According to binary-encounter-Bethe (BEB) theory on Hartree-Fock orbitals with an ωB97M-V threshold, gaseous TeS2 (name: tellurium disulfide) (remark: this method missed its lab check) has a maximum total electron-impact ionization cross section of 12.0 Å².